Calculated properties

Compound	Symmetry	Theory	Computed VBM–CBM gap [eV]
GdIn$_{31}$As$_{32}$	P$\bar{4}$3m	HSE06	0.5
Nb$_{2}$CoOsSn$_{2}$	I$\bar{4}$2d	r2SCAN	0.0
Li$_{2}$Mg$_{5}$Ga$_{4}$Te$_{12}$	I$\bar{4}$	r2SCAN	2.0
TlBaBiTeO6	F-43m	HSE06	2.5